With r2SCAN+rVV10, we obtain for palladium thorium selenide (Pd3ThSe4) (Pm-3n) a bulk modulus of 101 GPa, a shear modulus of 20 GPa and a Young's modulus of 57 GPa.
Calculations on magnesium rhenium fluoride (MgReF6) (R-3) with DFT (r2SCAN) yield a volume of 13.2 Å³ per atom.